First-principles data

compound, space group, system, theory, remark, absorption onset (α = 1 μm⁻¹) [eV]
Sc2MoO6, "P321, no. 150", "gap: own, wavelength: 589, thickness: 500", "r2SCAN with independent particles and r2SCANh's gap, where absorption reaches 1 per μm", "by direct transitions alone, 0.13 eV above the indirect gap", 3.65
alpha-Bi2O2(SeO3), Aem2, -, "r2SCAN with independent particles and HSE06's gap, where absorption reaches 1 per μm", "by direct transitions alone, 0.26 eV above the indirect gap", 4.48
stannite CuZn2InS4, I-42m, -, "r2SCAN+rVV10 with independent particles and HSE06's gap, where absorption reaches 1 per μm", -, 2.12
Lu3Al5O12, Ia-3d, "gap: G0W0, wavelength: 193, thickness: 500", "r2SCAN with independent particles and G0W0's gap, where absorption reaches 1 per μm", 0.56 eV above the gap, 8.28
Ga2GeTe, "I-42d, no. 122", "gap: HSE06, wavelength: 589, thickness: 500", "r2SCAN with independent particles and HSE06's gap, where absorption reaches 1 per μm", -, 1.06
Tl2Ti4O9, "C2/m, no. 12", "gap: HSE06, wavelength: 589, thickness: 500", "r2SCAN with independent particles and HSE06's gap, where absorption reaches 1 per μm", "by direct transitions alone, 0.27 eV above the indirect gap", 4.22